Simulation summary

Compound & Case & Theory & Interatomic distance between the newly bonded Si and O atoms in the product [angstrom] & Interatomic distance between the newly bonded Si and H atoms in the product [angstrom] \\
\hline
(2×1)-reconstructed Si(100) surface with each dimer atom capped by a single H & etch step (*Si)2(*SiH)Si(OH) + H2O(g) → (*Si)(*SiH)Si(OH)2 + *SiH (H2O breaking the Si-Si back bond), in-plane cell area of 1.18 nm² & r2SCAN+rVV10 & 1.66 & 1.49 \\